BaPbTiSnO6 [Pm]
functional: GGA-PBE
ρ: 7.277 g cm⁻³
mean distance to the closest neighbouring atom: 2.104 Å
unit cell dimension a: 4.191 Å
b lattice parameter: 4.084 Å
cell length c: 8.095 Å
conventional unit-cell parameter β: 90.09 deg

Hf3Ti3Cr2N8 [Immm]
functional: r²SCAN
ρ: 9.016 g cm⁻³
mean distance to the closest neighbouring atom: 2.120 Å
unit cell dimension a: 4.363 Å
b lattice parameter: 4.366 Å
cell length c: 17.31 Å
mean bond length at the Ti site for 6-fold coordination: 2.176 Å